Simulation summary

## Cu1 La1 Si1 [P63/mmc, no. 194]
r2SCAN meta-GGA results
remark: doubtful
DOS within ~0.2 eV of E_F: 0.317 states/eV per atom

## Al1 In2 N2 P1 [I-4m2, no. 119]
rSCAN results
remark: doubtful
DOS within ~0.2 eV of E_F: 0.022 states/eV per atom

## Al [Fm-3m]
DFT (PBE) results
DOS within ~0.2 eV of E_F: 0.390 states/eV per atom
average Fermi velocity: 14.97 10⁵ m/s

## Ag2 Cd1 Zr1 [Fm-3m, no. 225]
DFT-LDA results
DOS within ~0.2 eV of E_F: 0.360 states/eV per atom
average Fermi velocity: 5.732 10⁵ m/s